ordered Hf0.5Zr0.5O2 (Pc), Ti atom occupying a Hf lattice site complexed with a F atom occupying an O lattice site, polar orthorhombic phase, Hf and Zr in alternate (001) planes, charge +2, spin 1/2, on the O site with 1 Hf and 2 Zr at a mean 2.11 Å, about C1 symmetry, nucleus: Ti with 6 O at 1.88 to 2.11 Å and 1 F at 2.44 Å, part of the defect, 2.1 Å from the atom with the most spin by HSE06 (remark: not checked against measurements) => nuclear quadrupole coupling constant CQ of ⁴⁷Ti 46.5 MHz, EFG asymmetry parameter η 0.13
wurtzite AlN, Ti atom occupying an Al lattice site complexed with a Ge atom occupying an Al lattice site, charge -1, spin 1/2, about Cs symmetry, nucleus: Ti with 4 N at 1.88 to 2.20 Å and 1 Ge at 2.62 Å, part of the defect and with the most spin by HSE06 (remark: not checked against measurements) => nuclear quadrupole coupling constant CQ of ⁴⁷Ti -19.0 MHz, EFG asymmetry parameter η 0.20
HfO2 (Pca21), Ti on Hf's site, charge -1, spin 1/2, about C1 symmetry, nucleus: Ti with 7 O at 2.03 to 2.39 Å, part of the defect and with the most spin by PBEsol on HSE06 geometries (remark: not checked against measurements; the electron may be partly the host's own) => nuclear quadrupole coupling constant CQ of ⁴⁷Ti 51.3 MHz